Computed values

* CaFe2SiP (I4mm): DFT-r2SCAN ΔHf -0.58 eV/atom